Calculated properties

Calculations on SmCuS2 [P2_1/c] with r2SCAN (remark: 4f levels left out) yield a distance to the convex hull of 0.0 meV atom⁻¹ and a mass density of 5.97 g/cm3.
Calculations on La2Pd5 [Cccm] with r2SCAN yield a computed E_g of 0.00 eV.
With r2SCAN, we obtain for the 193Ir Mössbauer spectrum of Ti3IrPd2 [P4/mmm] an Ir isomer shift δ (vs. Ir metal) of 1.47 mm/s.
Calculations on NbGaAl2 [I-4m2] with r2SCAN yield a main component V_zz of the EFG tensor at Nb of -6.56 ×10²¹ V/m², a η_Q(Nb) of 0.00, an absolute value of eQV_zz/h at the niobium nucleus of 50.7 MHz, a position of the highest-frequency peak in the niobium NQR spectrum of 8.46 MHz, a main component V_zz of the EFG tensor at Ga of -2.01 ×10²¹ V/m² and a η_Q(Ga) of 0.00.